| Compound | Symmetry | System | Theory | Remark | Result |
|---|---|---|---|---|---|
| AlN | - | oxygen interstitial defect, direction-averaged, at a neutral defect density of 1e20 cm^-3 | HSE06 (partly with r2SCAN force constants) + T-matrix and Boltzmann transport | the same calculation in r2SCAN missed its lab check | reduction of the lattice thermal conductivity at 300 K 45 %; added thermal resistivity at 300 K 2.4 m K/kW |
| AlAs | - | V_Al, N_defect = 1e20 cm^-3, charge state -3, free-carrier scattering omitted | r2SCAN + T-matrix and Boltzmann transport | this method missed its lab check on dopants that give free carriers; the defect's scattering is probably a little low; the change in the bonds probably reaches beyond the atoms calculated; a lower structure may have been missed; this charge state may not be the stable one | reduction of the lattice thermal conductivity at 300 K 70 %; added thermal resistivity at 300 K 24 m K/kW |
| ZnO | - | hydrogen at the oxygen position, charge state +1, free-carrier scattering neglected, defect concentration 1 × 10²⁰ cm⁻³, directionally averaged | HSE06 (partly with r2SCAN force constants) + T-matrix and Boltzmann transport | the same calculation in r2SCAN missed its lab check on dopants that give free carriers; the defect's scattering is probably a little low; rough, as an atom is too loosely held to be harmonic | reduction of the lattice thermal conductivity at 300 K 47 %; added thermal resistivity at 300 K 16 m K/kW |
| Si | - | zinc interstitial defect, q = +1, 1 unpaired spin, defect density 1e20 cm⁻³, without phonon-carrier scattering | r2SCAN + T-matrix and Boltzmann transport | this method missed its lab check on dopants that give free carriers; leaves out scattering by the defect's spin or reorientation | reduction of the lattice thermal conductivity at 300 K 53 %; added thermal resistivity at 300 K 6.9 m K/kW |
| C | No. 227 | lithium interstitial defect, N_defect = 1e20 cm^-3, charge state -1, free-carrier scattering omitted | HSE06 (partly with r2SCAN force constants) + T-matrix and Boltzmann transport | the same calculation in r2SCAN missed its lab check on dopants that give free carriers; from a small supercell, whose images affect the defect strongly | reduction of the lattice thermal conductivity at 300 K 62 %; added thermal resistivity at 300 K 0.63 m K/kW |
| zinc-blende GeSi | F-43m | W on Si's site, ordered model, neutral, 2 unpaired electrons, 1e20 defects/cm³ | HSE06 (partly with r2SCAN force constants) + T-matrix and Boltzmann transport | the same calculation in r2SCAN missed its lab check; leaves out scattering by the defect's spin or reorientation; from a small supercell, whose images affect the defect strongly; the real, disordered material conducts heat much less well | reduction of the lattice thermal conductivity at 300 K 72 %; added thermal resistivity at 300 K 19 m K/kW |
| 4H-SiC | - | zirconium at the carbon position, 4H structure, Zr displaced from the quasi-cubic C site on relaxation, defect charge +1, 1 unpaired spin, no electron-phonon scattering, defect density 1e20 cm^-3, orientationally averaged | HSE06 (partly with r2SCAN force constants) + T-matrix and Boltzmann transport | the same calculation in r2SCAN missed its lab check on dopants that give free carriers; the defect's scattering is probably a little low; leaves out scattering by the defect's spin or reorientation; from a small supercell, whose images affect the defect strongly | reduction of the lattice thermal conductivity at 300 K 70 %; added thermal resistivity at 300 K 5.0 m K/kW |
| MgO | Fm-3m | vacancy on O's site, charge +2, no free-carrier scattering, 1e20 defects/cm³ | r2SCAN + T-matrix and Boltzmann transport | this method missed its lab check on dopants that give free carriers; the defect's scattering is probably a little low; a lower structure may have been missed; this charge state may not be the stable one | reduction of the lattice thermal conductivity at 300 K 21 %; added thermal resistivity at 300 K 5.0 m K/kW |
| alpha-Ga2O3 | - | V_O, charge state +2, free-carrier scattering neglected, defect concentration 1 × 10²⁰ cm⁻³, directionally averaged | PBEsol (partly with r2SCAN force constants) + T-matrix and Boltzmann transport | the same calculation in r2SCAN missed its lab check on dopants that give free carriers; the defect's scattering is probably a little low; the change in the bonds probably reaches beyond the atoms calculated; a lower structure may have been missed; this charge state may not be the stable one | reduction of the lattice thermal conductivity at 300 K 14 %; added thermal resistivity at 300 K 11 m K/kW |
| rutile SnO2 | No. 136 | aluminum at the tin position, charge state -1, free-carrier scattering neglected, defect concentration 1 × 10²⁰ cm⁻³, directionally averaged | HSE06 (partly with r2SCAN force constants) + T-matrix and Boltzmann transport | the same calculation in r2SCAN missed its lab check on dopants that give free carriers; the defect's scattering is probably a little low | reduction of the lattice thermal conductivity at 300 K 17 %; added thermal resistivity at 300 K 4.4 m K/kW |
| GaAs | - | manganese at the gallium position, defect conc. 1E20/cm3, q = -1, 5 unpaired e⁻, excl. free-carrier scattering | HSE06 (partly with r2SCAN force constants) + T-matrix and Boltzmann transport | the same calculation in r2SCAN missed its lab check on dopants that give free carriers; the defect's scattering is probably a little low; leaves out scattering by the defect's spin or reorientation | reduction of the lattice thermal conductivity at 300 K 29 %; added thermal resistivity at 300 K 8.9 m K/kW |
| ZnInGaO4 | No. 160 | antimony at the gallium position, ordered structure, charge state +2, phonon-carrier scattering neglected, defect concentration 1×10²⁰ cm⁻³, directionally averaged | PBEsol (partly with r2SCAN force constants) + T-matrix and Boltzmann transport | the same calculation in r2SCAN missed its lab check on dopants that give free carriers; the defect's scattering is probably a little low; the real, disordered material conducts heat much less well; probably a little high, from the phonon mesh | reduction of the lattice thermal conductivity at 300 K 12 %; added thermal resistivity at 300 K 5.7 m K/kW |
| cubic BAs | No. 216 | chromium at the boron position, charge state 0, 3 unpaired spins, defect concentration 1e20 cm⁻³ | PBEsol (partly with r2SCAN force constants) + T-matrix and Boltzmann transport | the same calculation in r2SCAN missed its lab check; leaves out scattering by the defect's spin or reorientation; from a small supercell, whose images affect the defect strongly; rough, as an atom is too loosely held to be harmonic | reduction of the lattice thermal conductivity at 300 K 95 %; added thermal resistivity at 300 K 15 m K/kW |
| beta-Si3N4 | No. 176 | hafnium at the silicon position, direction-averaged, at a neutral defect density of 1e20 cm^-3 | r2SCAN + T-matrix and Boltzmann transport | this method missed its lab check; this method makes the pure crystal's conductivity far too high; a defect's relative effect may be much too large | reduction of the lattice thermal conductivity at 300 K 73 % |
| alpha-Al2O3 | - | zinc interstitial defect, charge state +2, free-carrier scattering neglected, defect concentration 1 × 10²⁰ cm⁻³, directionally averaged | PBEsol (partly with r2SCAN force constants) + T-matrix and Boltzmann transport | the same calculation in r2SCAN missed its lab check on dopants that give free carriers; the defect's scattering is probably a little low | reduction of the lattice thermal conductivity at 300 K 26 %; added thermal resistivity at 300 K 9.5 m K/kW |
| GaN | - | copper at the gallium position, q = -1, spin 1/2, defects at 1×10²⁶ m⁻³, phonon-electron scattering omitted, mean over crystal directions | PBEsol (partly with r2SCAN force constants) + T-matrix and Boltzmann transport | the same calculation in r2SCAN missed its lab check on dopants that give free carriers; the defect's scattering is probably a little low; leaves out scattering by the defect's spin or reorientation; sensitive to a small gap between the defect's levels | reduction of the lattice thermal conductivity at 300 K 72 %; added thermal resistivity at 300 K 12 m K/kW |